First-principles data

Within GGA-PBEsol, Pd4Ni2Co6Fe3 in P1, No. 1 is found to have a net magnetization of 1.39 μ_B/atom.
IrNa2F6 in P-31m, No. 162 (under 5 GPa) was studied in rev-vdW-DF2, where its average DOS within approximately ±0.2 eV of the Fermi level equals 0.828 states/eV per atom, its electron spin polarization in an energy window around E_F equals -97.15 % and its largest single-site spin moment (m_max) equals 0.693 μB.